Formula & Functional & HSE06 minimum same-k energy spacing from the lowest conduction band to the next near the conduction band minimum (up to 5 eV) [eV] \\
\hline
open-framework elemental silicon (Si24) & HSE06 & 0.00 \\